SbTe3 (space group R-3m); r2SCAN+rVV10; computed band gap 0.29 eV
Y7B3 (space group P21/m); DFT (r2SCAN); computed band gap 0.00 eV
W9Se13S17 (space group P1); an optimally tuned hybrid with spin-orbit coupling; computed band gap 2.17 eV
Al(OH)F2 (space group I41/amd); GW (G0W0 from r2SCAN); computed band gap 10.40 eV
LuAl3O6 (space group P21/c); DFT (r2SCAN); computed band gap 6.16 eV
Sr3Al2O6 (space group I4/mmm); hybrid DFT (HSE06); computed band gap 3.65 eV [experiment: Sr3Al2O6 (Pa-3): band gap = 6.3 eV]
Ag3ZrNbS5 (space group Cc); r2SCAN+rVV10; computed band gap 0.00 eV
Cs2CoO3 (space group Cmcm); hybrid DFT (HSE06); computed band gap 3.05 eV
CoAlB3O7(OH) (space group P-43m); hybrid DFT (HSE06); computed band gap 4.68 eV
Ta2ON2 (space group Cmcm); DFT (r2SCAN); computed band gap 0.00 eV
CoMnTe2 (space group P-4m2); hybrid DFT (HSE06); computed band gap 0.26 eV
AgZrNS (space group Pmn21); r2SCANh; computed band gap 2.36 eV
Cu3SF (space group Pbcm); HSE06+D3; computed band gap 1.42 eV
RuIrO5 (space group C2221); r2SCAN+U+rVV10; computed band gap 0.00 eV
ScZrN (space group R-3m); DFT (r2SCAN); computed band gap 0.00 eV
H6B8O15 (space group Pc); hybrid DFT (HSE06); computed band gap 9.57 eV